| crystal | space group | functional | lowest optical-branch frequency at the BZ center (negative for an imaginary mode) [cm-1] | average ε∞ | directionally averaged long-wavelength refractive index |
|---|---|---|---|---|---|
| YCs2SbTe4 | P2/m, #10 | PBEsol | 33.56 | 9.278 | 3.046 |